Simulation summary

* interface of InxAl1−xN (x = 0.375) with AlN on a (0001) GaN substrate: HSE06 + SOC (remark: this method failed a lab check: barrier for holes) hole barrier from In0.375Al0.625N into AlN 0.385 eV
* FeMn2C (P2_1/c, #14): r2SCAN + SOC μ_orb of Fe (spins ∥ [1 0 −0.31]) 0.041 Bohr magnetons
* TiV2Ru3 (P4/mmm): DFT (r2SCAN) DOS at E_F 0.71 per eV per atom
* MnTaP (P-62m, #189): DFT (r2SCAN) θ_CW -874 K
* MgV4O10 (Amm2): r2SCAN+U u_rms(O) along a at 298 K 0.098 Å, root-mean-square displacement of oxygen atoms along b at 298 K 0.130 Å, 298 K rms displacement ⟨u_c²⟩^(1/2) of oxygen atoms 0.123 Å
* Al5ZnV6 (Immm, #71): DFT (r2SCAN) E_above_hull 10 meV/atom
* AuNi3Sr2Sb4 (P-4m2, #115), gold-197 Mössbauer spectra: DFT (r2SCAN) ΔE_Q(Au) -0.40 mm/s, EFG tensor eigenvalue V_zz for Au -3.81 ×10²¹ V/m², asymmetry parameter of the electric field gradient at Au 0.00
* AlInSr2S5 (Cmc2_1, #36), electron transport: HSE06 + SOC peak thermoelectric power factor per relaxation time at 600 K 25 ×10¹⁰ W/(m K² s)